AlN(0001) with NH3 adsorbed on a quarter of the first-layer Al atoms and NH2 on all the others, surface Al atom (bonded to 3 N, and to Cl of the adsorbate; 2.0 Å below the adsorbate-free surface's top heavy atom) beside reacted SiCl4 (split into Cl3H2NSi (with NH2 from the slab, with no bond to the surface) and Cl (on Al)), adsorbed at an areal density of 1.00/nm² / r²SCAN+rVV10 (remark: the slab has an unscreened polarization field; other products may be lower) / bond length Al-N: 1.87 Å / bond length Al-Cl (to the adsorbate): 2.22 Å
ZnInGaO4 (space group R3m), Be on In's site / DD-RSH-CAM (remark: a further charge may be stable; this method missed its lab check) / lowest stable charge: -1 e
amorphous multicomponent oxide with In, Ga and Zn cations in a mole ratio of 2:1:2, In atom (bonded to 4 O; to 5 O without the defect; 3.95 Å from the defect) at interstitial H (charge -1; as H on metal; nearest metals Zn at 1.6 Å, In at 2.1 Å, Zn at 2.5 Å, Ga at 2.5 Å and Zn at 3.2 Å) / DFT (r2SCAN) (remark: such values missed their lab check, which had only other elements; a learned potential made the glass; usually not the lowest form at this charge; includes a lasting rearrangement of the glass) / quadrupole coupling C_Q of ¹¹⁵In: 263 MHz / field-gradient asymmetry η: 0.41
indium gallium oxide (amorphous, 3 In per 1 Ga), In atom (bonded to 5 O; 3.74 Å from the defect) at an O vacancy (charge 0; the missing O was bonded to 2 In and 1 Ga; nearest metals Ga at 1.6 Å, In at 2.2 Å, In at 2.6 Å, Ga at 3.0 Å and In at 3.6 Å) / DFT (r2SCAN) (remark: not checked against measurements; a learned potential made the glass; with the core hole its sign may differ) / initial-state In 1s binding-energy shift (relative to its element's mean in the defect-free film): -0.12 eV / initial-state In 1s binding-energy shift (relative to the same atom without the defect): -0.10 eV
clean monoclinic HfO2(-111) slab, Cl atom (bonded to Zr) of intact adsorbed ZrCl4, adsorbed at an areal density of 0.76/nm² / r²SCAN ΔSCF on r²SCAN+rVV10 geometries (remark: its lab check passed, but had no case like this; partly dissociated, with a bond stretched by over 18%) / core-level Cl 2p3/2 binding energy (from the vacuum level of the adsorbate-free surface, calibrated to one measured line): 203.79 eV
gaseous PH2(CF3), name: (trifluoromethyl)phosphine / PBE0-D3(BJ)//ωB97X-D3(BJ) / vertical ionization energy: 10.93 eV
methylated amorphous SiO2 (a model of SiOCH), with 2.8 Si-CH3 and 1.4 OH per nm², reaction O-H* + SiMe2(nOct)(NMe2) → O-SiMe2(nOct)* + HNMe2 (SiMe2(nOct)(NMe2) = (dimethylamino)dimethyl(octyl)silane), 2.90 nm² cell, gas at 10 Pa / transition-state theory on r²SCAN+rVV10 (remark: this method missed its lab check on sticking probabilities; one patch of a glass that a learned potential made; the slab may have a lower form) / log10 of the net rate per site in s⁻¹, ignoring competing reactions (150 °C): -1.4 / log10 of the net rate per site in s⁻¹, ignoring competing reactions (250 °C): -2.2 / log10 of the net rate per site in s⁻¹, ignoring competing reactions (350 °C): -2.7 / log10 of the net rate per site in s⁻¹, ignoring competing reactions (450 °C): -3.0
anatase TiO2 with 2 Sr for Ti and 2 O vacancies in 8 formula units, lowest arrangement found, stress-free, space group P-1, the ideal anatase cell's axes a ≤ b, single domain at 0 K and fixed strain / DFT (LDA) (remark: the same calculation in r2SCAN+rVV10 missed its lab check; the anatase cell is probably only metastable; the anatase cell is partly reconstructed) / mean static permittivity: 13.8 / static permittivity along a: 14.1 / static permittivity along b: 11.7 / static permittivity along c: 15.6
the gas-phase dissociative electron attachment e⁻ + toluene → CH2Ph + H⁻ / PBE0-D3(BJ)//ωB97X-D3(BJ) (remark: not checked against measurements) / thermochemical threshold energy at 0 K: 3.09 eV
amorphous multicomponent oxide with In, Ga and Zn cations in a mole ratio of 2:1:1, O atom (bonded to 2 In and 1 Ga at 1.85 to 2.13 Å), pristine structure from quench run 2 / LAK on r²SCAN geometries (remark: such values missed their lab check; a learned potential made the glass) / quadrupole coupling C_Q of ¹⁷O: 3.36 MHz
binding of the C2H2N3⁻ anion to [Zn(H2O)6]²⁺ yielding [Zn(C2H2N3)(H2O)5]⁺ + H2O in water, ligand, in any protonation state: 1,2,4-triazole / r²SCAN-D4/SMD//B3LYP-D4 with 12 explicit outer waters (remark: the same calculation in ωB97M-V/SMD missed its lab check; the method's mean absolute error on like measurements is 1.9 log units) / log10 of the binding constant at 25 °C: 5.2
lone lithium adatom on suspended monolayer 1H-MoS2 with one Mo and three of its coordinating S atoms missing, cut from the upper surface, TS for passing through the sheet / r²SCAN+rVV10 / height above the sheet's mid-plane: -0.75 Å / Bader charge of Li: 0.86 e / Hirshfeld moment of Li: 0.03 μB / net spin moment: 1 μB / shortest Li-S distance: 2.20 Å / shortest Li-Mo distance: 2.96 Å
gaseous Se(SiMe3)F, name: fluoro(trimethylsilyl)selenium / binary-encounter-Bethe (BEB) theory on Hartree-Fock orbitals with an ωB97M-V threshold (remark: not checked against measurements) / total electron-impact ionization cross section at 10 eV: 0.270 Å² / total electron-impact ionization cross section at 12 eV: 0.831 Å² / total electron-impact ionization cross section at 15 eV: 2.20 Å² / total electron-impact ionization cross section at 20 eV: 5.74 Å² / total electron-impact ionization cross section at 30 eV: 11.0 Å² / total electron-impact ionization cross section at 50 eV: 15.3 Å²
silicon dangling bond with two O back-bonds and one Si back-bond near the SiO2/Si(110) interface, 1.4 Å into the amorphous SiO2 from interface 1, total charge -1, reaction: Si-H + H in a bond of the channel → bare Si + H2 / hybrid DFT (HSE06) (remark: one path at one site in one model; the bonds that change differ from those named; the products have a lower arrangement; this method missed its lab check) / reverse barrier: 0.57 eV / reaction energy (final less initial state): 1.21 eV
Al(CH3)Br2 adsorbed on Mo(111) / detailed balance with unit sticking on optB88-vdW//rev-vdW-DF2 (remark: the same calculation in rev-vdW-DF2 missed its lab check on binding energies) / log10 of the desorption rate constant in s⁻¹ (200 °C): -19.9 / log10 of the desorption rate constant in s⁻¹ (300 °C): -13.4 / log10 of the desorption rate constant in s⁻¹ (400 °C): -8.8
diamond cubic silicon (space group Fd-3m, No. 227), complex of the Si self-interstitial and a substitutional As atom, charge +1, C1 but nearly Cs symmetry, atom: the defect's Si, with 6 Si and 1 As as neighbours / DFT (r2SCAN) (remark: the structure may be metastable in r2SCAN; further local modes may be missing) / on-site force constant (stiffest axis, with all other atoms held): 12.2 eV/Å² / on-site force constant (middle axis, with all other atoms held): 5.67 eV/Å² / on-site force constant (softest axis, with all other atoms held): 4.58 eV/Å²
InF3 (01-12) surface, ligand transfer F* + Si(CH3)4 → CH3* + SiF(CH3)3, which hands CH3 to a top In atom (originally bonded to 6 F), 1.17 nm^2 surface supercell / r²SCAN+rVV10 / length of the new C-In bond in the product: 2.14 Å
HfCp(NMe2)3 adsorbed on Ge(100)-(2×1), with one Cl on each dimer atom, coverage 0.78 per nm², reacted: split into HfC9H17N2Cl (with Cl from the surface, unbound) and C2H6N (on Ge), 1 Hf-N bond opened / HSE06-D3//r²SCAN+rVV10 (remark: not checked against measurements; other products may be lower) / reactive adsorption energy from the gas (negative if exothermic): -1.49 eV
Mo(110)/w-Al0.67Sc0.33N(0001)/Mo(110) capacitor in short circuit, thickness 6 cation layers, zigzag-chain ordering of the minority cation, bcc-Mo strained to the film's in-plane lattice, single domain, abrupt interfaces / LDA on r²SCAN+rVV10 geometries (remark: not checked against measurements; the film is so thin that its interfaces distort its middle) / out-of-plane electric field in the film (negative if it opposes the polarization): 3.6 MV/cm
Mo/Co(10-10) (single adatom) / RPBE (remark: the same calculation in r2SCAN+rVV10 missed its lab check on metal adatoms; functionals disagree on its spin) / adsorption energy from the free atom (negative if bound): -3.822 eV
surface step MoF5* + SiCl3* → MoF4* + SiCl3F* on the silicon-terminated (110) face of Mo3Si / harmonic transition-state theory on optB88-vdW//rev-vdW-DF2 (remark: the same calculation in rev-vdW-DF2 missed its lab check on barriers; a bond is so stretched that an adsorbate may be little more than its pieces; further bonds break past the saddle) / log10 of the backward rate constant in s⁻¹ (300 °C, per site at unit coverages): 5.6
gaseous GeMe2I, name: iododimethylgermanium / binary-encounter-Bethe (BEB) theory on Hartree-Fock orbitals with an ωB97M-V threshold (remark: not checked against measurements) / total electron-impact ionization cross section at 8 eV: 0.0505 Å² / total electron-impact ionization cross section at 10 eV: 0.466 Å² / total electron-impact ionization cross section at 12 eV: 1.67 Å² / total electron-impact ionization cross section at 15 eV: 3.80 Å² / total electron-impact ionization cross section at 20 eV: 7.32 Å² / total electron-impact ionization cross section at 30 eV: 11.7 Å²
HF-promoted aqueous-phase hydrolysis of the Si-O linkage in the Si(OSiH3)F2-OSiH3 cluster representing SiO2, 3 additional explicit water molecules, 1 M etchant, associative mechanism, second alternative to the lowest pathway found / PBE0-D3(BJ)/SMD//B3LYP-D4 (remark: this method missed its lab check) / Gibbs energy barrier at 25 °C (largest rise from the reactants or any minimum reached first): 63.3 kJ/mol
reaction CH3* → CH2* + H* on Al-terminated RuAl(100) precovered with 5.6 CH3 per nm², cell cross-section 1.07 nm^2 / optB88-vdW//rev-vdW-DF2 (remark: the same calculation in rev-vdW-DF2 missed its lab check on clean surfaces' barriers; the layer rearranges into a higher form than its reference, and a lower one may exist) / activation barrier from the adsorbed reactant: 1.77 eV
gas-phase dissociation SH(OMe)⁻ → SH + OCH3⁻ / ωB97M-V//ωB97X-D3(BJ) (remark: not checked against measurements) / dissociation energy at 0 K: 1.28 eV
gaseous SCl3, name: sulfur trichloride / ωB97M-V//ωB97X-D3(BJ) / adiabatic ionization energy: 7.86 eV / adiabatic electron affinity: 3.92 eV
indium gallium oxide (amorphous, 1 In per 5 Ga), Ga atom (bonded to 5 O; 3.23 Å from the defect) at interstitial H (charge -1; as H on metal; nearest metals Ga at 1.7 Å, In at 2.0 Å, Ga at 3.1 Å, Ga at 3.2 Å and Ga at 3.2 Å) / DFT (r2SCAN) (remark: such values missed their lab check; a learned potential made the glass; usually not the lowest form at this charge; includes a lasting rearrangement of the glass) / quadrupole coupling C_Q of ⁷¹Ga: -19.5 MHz / field-gradient asymmetry η: 0.61
N_O substitutional defect in an Pt(111)/amorphous Al2O3/Pt(111) metal-insulator-metal stack, interface 1, 1.1 Å from the electrode's outermost plane, site bonded to 2 Al and 1 Pt, 9.9×10¹³ /cm² / LAK (remark: one site in one model; the defect moves or rebonds away from this site; run without spin) / number of Bader electrons that the electrode gains from the defect: -0.03 / Bader charge of the N atom: -1.12 e
an extra C atom in amorphous TaN, in one cell, at the most stable site, with nearby atoms Ta 2.11, Ta 2.16, Ta 2.16, Ta 2.19, Ta 2.27, Ta 2.31 Å away / DFT (r2SCAN) (remark: a most stable site has a host atom moved to another place, and a lower one may have been missed; a learned potential made the glass) / vibrational frequency of C in the fixed host (lowest of three modes): 543 cm⁻¹ / vibrational frequency of C in the fixed host (middle of three modes): 662 cm⁻¹ / vibrational frequency of C in the fixed host (highest of three modes): 757 cm⁻¹
the gas-phase abstraction Ni(acac)2 + CH3 → Ni(CH3C(O)CHC(CH2)O)(acac) + CH4, acac: acetylacetonate / transition-state theory with Eckart tunneling on PW6B95-D3(BJ)//ωB97X-D3(BJ) (remark: not checked against measurements; a ground state's spin is unsure) / log10 of the rate constant in cm³ molecule⁻¹ s⁻¹ (100 °C, high-pressure limit): -16.9 / log10 of the rate constant in cm³ molecule⁻¹ s⁻¹ (200 °C, high-pressure limit): -16.3 / log10 of the rate constant in cm³ molecule⁻¹ s⁻¹ (300 °C, high-pressure limit): -15.8 / log10 of the rate constant in cm³ molecule⁻¹ s⁻¹ (400 °C, high-pressure limit): -15.4
indium gallium oxide (amorphous, 1 In per 2 Ga), O atom (bonded to 1 In and 2 Ga; 3.11 Å from the defect) at an O vacancy holding one H (charge +1; as H on metal; the missing O was bonded to 1 In and 2 Ga; nearest metals Ga at 1.9 Å, Ga at 2.0 Å, In at 2.3 Å, In at 3.3 Å and Ga at 3.5 Å) / HSE06 on r²SCAN geometries (remark: such values missed their lab check; a learned potential made the glass) / quadrupole coupling C_Q of ¹⁷O: 6.30 MHz
palladium (space group Fm-3m, No. 225), under (111)[1-10] shear, all other stress components relaxed / DFT (r2SCAN) (remark: a lower, probably false magnetic state was set aside) / strain energy (at 14% shear strain): 15.8 meV/atom / strain energy (at 15.8% shear strain): 19.2 meV/atom / strain energy (at 16.6% shear strain): 21.1 meV/atom / strain energy (at 17.5% shear strain): 22.9 meV/atom / strain energy (at 19.2% shear strain): 26.7 meV/atom / strain energy (at 21% shear strain): 30.0 meV/atom